Calculated properties

1. ZrF₄ in its bulk form (C2/c), etch reaction ZrF4(s) + CH4(g) → ZrF3(CH3)(g) + HF(g): rev-vdW-DF2//r²SCAN+rVV10 (remark: only r2SCAN+rVV10 has a lab check's verdict) overall reaction energy per atom removed 4.22 eV